{"compound": "orthorhombic V3Ni2CuCa2O12", "space_group": "Iba2, no. 45", "method": "Boltzmann equation in r2SCAN+U", "remark": "without scattering by spins", "ratio of maximum to minimum directional lattice thermal conductivity at 300 K from the Boltzmann transport equation with r2SCAN+U": 1.16, "minimum over directions of the lattice thermal conductivity κl at 300 K from Boltzmann transport using r2SCAN with a Hubbard U correction [W/m·K]": 1.87, "orientation-averaged phonon thermal conductivity at T = 300 K from r²SCAN+U Boltzmann transport calculations [W/m·K]": 1.97}
{"compound": "tetragonal Zn3GeP2Se2", "space_group": "P-4m2, no. 115", "method": "r2SCAN+rVV10", "r2SCAN full-QHA average linear CTE at 300 K [10⁻⁶/K]": 6.7, "percentage of the positive CTE contribution offset by negative-Grüneisen modes at 300 K (r2SCAN) [%]": 14, "lowest linear thermal expansion coefficient in any direction at 300 K (r2SCAN) [10⁻⁶/K]": 6.0, "largest principal thermal expansion coefficient at 300 K calculated with r2SCAN [10⁻⁶/K]": 7.5}
{"compound": "NaSc2HfO2N2", "space_group": "R-3m", "method": "r2SCAN+rVV10", "crystallographic density Dx [g/cm³]": 6.36, "formation energy with respect to competing phases [meV atom⁻¹]": 18, "E_coh [eV atom⁻¹]": 6.60, "DOS at the Fermi level [per eV per atom]": 0.11}
{"compound": "Lu4SnGe2O12", "space_group": "Cm", "method": "HSE06", "calculated band gap [eV]": 4.52}